Compound & Space group & Case & Method & Remark & Result \\
\hline
NiAs-type SnPt & No. 194 & - & r2SCAN & - & electronic density of states near the Fermi level (within about 0.2 eV) 0.345 states/eV per atom; Fermi-surface average of v$_F$ 10.23 10⁵ m/s \\
cobalt monogermanide (CoGe) & No. 221 & - & PBEsol & - & electronic density of states near the Fermi level (within about 0.2 eV) 0.791 states/eV per atom; near-E$_F$ spin polarization -48.08 %; largest atomic spin magnetic moment 0.696 Bohr magnetons \\
SrZn2Ge2 & I4/mmm & - & r2SCAN & - & electronic density of states near the Fermi level (within about 0.2 eV) 0.179 states/eV per atom \\
AuAlSn2O6 & Pmm2 & at 5 GPa & PBEsol & doubtful & electronic density of states near the Fermi level (within about 0.2 eV) 0.161 states/eV per atom \\
Fe3Al & Fm-3m & - & PBEsol & doubtful: the average over energy may be far from the value at the Fermi level itself, and can even change the other way & electronic density of states near the Fermi level (within about 0.2 eV) 0.887 states/eV per atom; near-E$_F$ spin polarization -35.94 % \\
Zr2CN & R-3m & - & PBEsol & - & electronic density of states near the Fermi level (within about 0.2 eV) 0.260 states/eV per atom; Fermi-surface average of v$_F$ 8.008 10⁵ m/s \\
ordered GaP$_{0.5}$Sb$_{0.5}$ & No. 156 & - & MS2 & - & electronic density of states near the Fermi level (within about 0.2 eV) 0.033 states/eV per atom \\
GaCu$_2$Ag & No. 216 & - & PBE & - & electronic density of states near the Fermi level (within about 0.2 eV) 0.278 states/eV per atom; Fermi-surface average of v$_F$ 11.81 10⁵ m/s \\